With r²SCAN, we obtain for Ag₃Au₃Sn₂ (space group C2/m, No. 12) an ε2^inter(3 eV) of 9.5 and an ε2^inter(5 eV) of 4.2. Calculations on TiTcBe₄ (space group F4̄3m, No. 216) with r²SCAN yield an ε2^inter(0.5 eV) of 19, an ε2^inter(0.75 eV) of 37, an ε2^inter(1 eV) of 15, an ε2^inter(1.25 eV) of 13, an ε2^inter(1.5 eV) of 19 and an ε2^inter(2 eV) of 36. Calculations on Y₆SnGe₂Te₃ (space group C2/m, No. 12) with r²SCAN+rVV10 yield an ε2^inter(0.5 eV) of 9.9, an ε2^inter(0.75 eV) of 11, an ε2^inter(1 eV) of 13, an ε2^inter(1.25 eV) of 14, an ε2^inter(1.5 eV) of 14 and an ε2^inter(2 eV) of 11. Calculations on PdGaO₂ (space group R3̄m, No. 166) with r²SCAN yield an ε2^inter(0.5 eV) of 0.07, an ε2^inter(0.75 eV) of 3.0, an ε2^inter(1 eV) of 4.6, an ε2^inter(1.25 eV) of 4.0, an ε2^inter(1.5 eV) of 3.6 and an ε2^inter(2 eV) of 3.6. With r²SCAN, we obtain for Mg₂CuAu₃ (space group Cmmm, No. 65) an ε2^inter(3 eV) of 5.7 and an ε2^inter(5 eV) of 3.2. With r²SCAN, we obtain for CeReH₉ (space group P6₃/mmc, No. 194) an ε2^inter(3 eV) of 0.22 and an ε2^inter(5 eV) of 4.4. Calculations on V6BP2 (space group P-62m) with r²SCAN yield an ε2^inter(0.5 eV) of 87, an ε2^inter(0.75 eV) of 46, an ε2^inter(1 eV) of 42, an ε2^inter(1.25 eV) of 39, an ε2^inter(1.5 eV) of 42 and an ε2^inter(2 eV) of 28. With r²SCAN, we obtain for MgCu2-type BaRh₂ an ε2^inter(3 eV) of 11 and an ε2^inter(5 eV) of 8.1. Calculations on 1T-tantalum(IV) sulfide with r²SCAN+rVV10 yield an ε2^inter(3 eV) of 3.1 and an ε2^inter(5 eV) of 5.8. Calculations on Hf₂FeZn (space group P4/mmm, No. 123) with r²SCAN yield an ε2^inter(0.5 eV) of 43, an ε2^inter(0.75 eV) of 37, an ε2^inter(1 eV) of 28, an ε2^inter(1.25 eV) of 22, an ε2^inter(1.5 eV) of 19 and an ε2^inter(2 eV) of 16. Calculations on La₅AuSn₂ (space group Pbam, No. 55) with r²SCAN yield an ε2^inter(3 eV) of 9.4 and an ε2^inter(5 eV) of 7.2. With r²SCAN, we obtain for Mg₂Co₃P (space group P6₃/mmc, No. 194) an ε2^inter(0.5 eV) of 30, an ε2^inter(0.75 eV) of 39, an ε2^inter(1 eV) of 37, an ε2^inter(1.25 eV) of 29, an ε2^inter(1.5 eV) of 29 and an ε2^inter(2 eV) of 20.